Simulation summary

compound & space group & system & functional & remark & result \\
\hline
NbMo5PtAg & Pmm2 & neutral Mo-on-Nb antisite, 32-atom cell, from the pure elements & r²SCAN+rVV10+SOC & doubtful: it includes the strain energy of another functional's geometry & defect formation energy 0.45 eV \\
Sc$_{4}$AsSe$_{4}$ & I4/m, #87 & - & PBEsol & - & cell volume per atom 21.5 Å³/atom \\
PtAu$_{4}$Ag$_{4}$ & I4/mmm, #139 & - & SOGGA & - & average DOS within approximately ±0.2 eV of the Fermi level 0.282 states/eV per atom \\
LaRu & P63/mmc & - & r2SCAN & doubtful & average DOS within approximately ±0.4 eV of the Fermi level 0.522 states/eV per atom \\
InAl3Sb4 & R3m & - & N12 & doubtful: it includes the strain energy of another functional's geometry & formation energy -0.01 eV per atom \\
Rb$_{2}$NbCl$_{6}$ & Fm$\bar{3}$m, #225 & neutral Nb self-interstitial ($\mathrm{Nb_{i}}$), 36-atom supercell, referenced to the pure elements & r2SCAN & - & defect formation energy 2.59 eV \\
PtOF$_{2}$ & Pca2$_{1}$, #29 & isolated sheet, 2L & r2SCAN & - & theoretical lowest direct band-gap energy E$_{dir}$ 1.051 eV \\
Pt$_{9}$CuZn$_{2}$ & P4/mmm, #123 & neutral Pt vacancy (VPt) (site 1 of 4), 48-atom host supercell & r²SCAN+SOC & - & average DOS within approximately ±0.4 eV of the Fermi level 0.751 states/eV per atom \\
MnNb$_{2}$S$_{6}$ & C2/m, #12 & - & r²SCAN+rVV10 & not the ground state & average DOS within approximately ±0.2 eV of the Fermi level 0.269 states/eV per atom; spin polarization near E$_{F}$ -59.61 %; maximum spin magnetic moment on a single atom 3.234 μB \\
Ti$_{2}$In$_{2}$N & R$\bar{3}$m, #166 & (10$\bar{1}$1) face, 10.8 Å thick film & PBEsol & - & γ$_{surf}$ 1.78 J m-2 \\
LiAgCl$_{2}$ & I$\bar{4}$2d, #122 & neutral Li vacancy (VLi), 32-atom host supercell & HISS & - & theoretical largest gap near E$_{F}$ 4.390 eV; theoretical energy gap between occupied and unoccupied states 0.000 eV; net spin magnetic moment per cell 1 μB; maximum spin magnetic moment on a single atom 0.164 μB \\
KClF$_{2}$ & R$\bar{3}$m, #166 & (11$\bar{2}$0) face, 8.6 Å thick film & PBEsol & - & γ$_{surf}$ 0.15 J m-2 \\
Pt$_{7}$Sn$_{3}$ & C2/m, #12 & (100) face, 7.6 Å thick film & N12 & - & average DOS within approximately ±0.2 eV of the Fermi level 0.494 states/eV per atom \\
Pt$_{4}$NiCuAl$_{9}$ & P1, #1 & neutral Al vacancy (VAl) (site 5 of 9), 45-atom host supercell & optB88-vdW & - & average DOS within approximately ±0.4 eV of the Fermi level 0.474 states/eV per atom \\
ordered Ta$_{0.5}$Nb$_{0.5}$P & Pc, #7 & S dopant on a P site (SP) (next to 4 Nb and 2 Ta), x_S = 6.25% & r2SCAN & - & theoretical energy gap between occupied and unoccupied states 0.000 eV \\
MnFeSn$_{4}$ & I422, #97 & Cr dopant on a Mn site (CrMn), 1 out of 4 & PBEsol & - & average DOS within approximately ±0.4 eV of the Fermi level 0.624 states/eV per atom; spin polarization near E$_{F}$ -27.96 %; net spin magnetic moment per cell 13.59 μB; maximum spin magnetic moment on a single atom 2.206 μB \\